Crystal  Symmetry  System  Method  Remark  ΔHf [eV atom⁻¹]
Zr-Ir compound ZrIr  #51  -  MACE-MPA-0 (machine-learned potential)  -  -0.79
VFe4AlSi2  R-3m  R-3m order with 50% unlike pairs  vdW-DF2  doubtful: it includes the strain energy of another functional's geometry  -0.27
InGaAlTe3  Cm  -  PET-OMat-S+D3(BJ) (machine-learned potential)  -  -0.30
Au-Ag-Ni-In compound AuAgNi₆In₄  #156  -  PBEsol  -  -0.03